DFT results

Calculations on a Ga atom (neighbours O at 1.80, 1.82, 1.86 and 1.88 Å; nearest metal Ga at 2.75 Å; 4.09 Å from the defect) at interstitial H (charge 0; as H on metal; nearest metals Zn at 1.6 Å, Ga at 3.5 Å, Ga at 4.1 Å, Ga at 4.2 Å and In at 4.4 Å) in amorphous InGaZnO4 of low density (4.75 g/cm³) with LAK on r²SCAN geometries (remark: a learned potential made the glass; this form is never the stable one in HSE06) yield a s-channel spin population in the atom's projector augmented-wave sphere of -0.001 electrons, a p-orbital spin population in the atom's PAW sphere of 0.002 electrons and a d-orbital spin population in the atom's PAW sphere of 0.003 electrons. With HSE06 on r²SCAN geometries, we obtain for a Zn atom (neighbours O at 1.92, 1.99, 2.06 and 2.11 Å; H at 1.67 Å; nearest metal Zn at 2.82 Å; 1.67 Å from the defect) at interstitial H (charge 0; as H on metal; nearest metals Zn at 1.7 Å, Zn at 1.7 Å, Ga at 2.7 Å, Zn at 3.1 Å and In at 3.2 Å) in In-Ga-Zn oxide (amorphous, 1:1:2 metal atomic ratio) (remark: a learned potential made the glass; the structure isn't a minimum in HSE06; this form is never the stable one in HSE06) a s-channel spin population in the atom's projector augmented-wave sphere of -0.014 electrons, a p-orbital spin population in the atom's PAW sphere of 0.006 electrons and a d-orbital spin population in the atom's PAW sphere of 0.081 electrons. With r²SCAN, we obtain for an In atom (neighbours O at 2.07, 2.10, 2.20, 2.22 and 2.23 Å; H at 2.11 Å; nearest metal Zn at 2.96 Å; 2.07 Å from the defect) at an O vacancy holding two H (charge +1; as two H on metals; the missing O was bonded to 3 In; nearest metals In at 2.1 Å, In at 2.1 Å, In at 2.2 Å, Zn at 3.3 Å and Zn at 3.4 Å) in amorphous oxide of In and Zn in the atomic ratio 5:1 (remark: a learned potential made the glass; the structure isn't a minimum in HSE06; this form is never the stable one in HSE06) a s-channel spin population in the atom's projector augmented-wave sphere of -0.001 electrons, a p-orbital spin population in the atom's PAW sphere of -0.002 electrons and a d-orbital spin population in the atom's PAW sphere of 0.001 electrons. Calculations on an O atom (neighbours Ga at 1.86 Å (which has 4 O), Zn at 1.94 Å (3 O), Zn at 2.05 Å (4 O), Zn at 2.06 Å (4 O); 2.91 Å from the defect) at an O vacancy (charge +1; the missing O was bonded to 2 In and 2 Zn; nearest metals Zn at 1.8 Å, Zn at 1.9 Å, In at 2.2 Å, In at 2.6 Å and Ga at 3.3 Å) in In-Ga-Zn oxide (amorphous, 2:1:2 metal atomic ratio) with HSE06 on r²SCAN geometries (remark: a learned potential made the glass; it may ionize in a larger cell; this form is never the stable one in HSE06) yield a s-channel spin population in the atom's projector augmented-wave sphere of 0.007 electrons and a p-orbital spin population in the atom's PAW sphere of 0.043 electrons.